First-principles data

We ran optB86b-vdW on a neutral In-on-Pt antisite in SrMg2PtIn (I4mm) (25-atom cell, from the pure elements) (remark: doubtful: it includes the strain energy of another functional's geometry) and found that its formation energy E_f is 1.36 eV.
When Nb incorporated on the Ru sublattice (site 1 of 2) in nine-layer rhombohedral RuBaO3 (1 in 6) is calculated with HSE12, the mean density of states in a window of roughly ±0.4 eV centred on E_F is 0.236 states/eV per atom.